{"compound": "Cd6SSe2Te3", "space_group": "No. 156", "method": "Stillinger-Weber (force field)", "Hill shear modulus [GPa]": 24.97, "VRH Young's modulus [GPa]": 63.85, "elastic stiffness constant C11 [GPa]": 82.28, "elastic stiffness constant C12 [GPa]": 31.34, "elastic stiffness constant C13 [GPa]": 29.08, "elastic stiffness constant C33 [GPa]": 88.82}
{"compound": "α-iron", "method": "DFT-PBE", "magnetization M [μ_B/atom]": 2.17, "observed": "saturation moment per atom = 2.21 μB (total moment, spin plus orbital)"}
{"compound": "La2O6ScY", "space_group": "No. 164", "method": "DFT-PBEsol", "remark": "doubtful", "directionally averaged hole effective mass (harmonic mean) [m₀]": 2.781}
{"compound": "tin dioxide (SnO2)", "space_group": "No. 186", "system": "+1.5% biaxial strain in the (0001) plane", "method": "CHGNet 0.3.0+D3(BJ) (machine-learned potential)", "energy relative to the unstrained structure [meV/atom]": 4.649, "mean biaxial stress (tension positive) [GPa]": 3.995}
{"compound": "hexagonal gallium nitride", "method": "DFT-PBEsol", "Hill shear modulus [GPa]": 106.7, "VRH Young's modulus [GPa]": 269.4, "elastic stiffness constant C11 [GPa]": 343.2, "elastic stiffness constant C12 [GPa]": 127.7, "elastic stiffness constant C13 [GPa]": 93.41, "observed": "shear modulus = 118 GPa, Young's modulus = 295 GPa (nanoindentation), C11 = 377 GPa (hexagonal, single crystal), C12 = 145 GPa (298 K), C13 = 106 GPa (wurtzite)"}
{"compound": "ReC2", "space_group": "P63/mmc", "method": "DFT-PBEsol", "ρ0 × λ (∥ c) [10⁻¹⁶ Ω m²]": 6.737}
{"compound": "AgSeTe2", "space_group": "No. 139", "method": "DFT-PBEsol", "remark": "without LO-TO splitting", "highest Γ-point phonon frequency [1/cm]": 140}
{"compound": "IrMn", "space_group": "No. 123", "system": "-1.5% uniaxial strain along [110]", "method": "LAK", "DOS near EF (about ±0.2 eV) [states/eV per atom]": 0.714, "average Fermi velocity [10⁵ m/s]": 5.368, "electron spin polarization in an energy window around EF [%]": 17.31}
{"compound": "MoReS4", "space_group": "P-6m2", "system": "at 1 GPa", "method": "DFT-PBE", "magnetization M [μ_B/atom]": 0.09}
{"compound": "calcium hydride (CaH2)", "space_group": "No. 225", "method": "r²SCAN+rVV10", "remark": "without LO-TO splitting", "highest Γ-point phonon frequency [1/cm]": 980}
{"compound": "aluminum chloride (AlCl3)", "space_group": "No. 12", "system": "+1.5% biaxial strain in the (001) plane", "method": "PBE+D3(BJ)", "energy relative to the unstrained structure [meV/atom]": 2.871, "mean biaxial stress (tension positive) [GPa]": 1.339}
{"compound": "CoCuNiSn", "space_group": "No. 216", "method": "DFT-PBEsol", "heat of formation [eV/atom]": 0.03}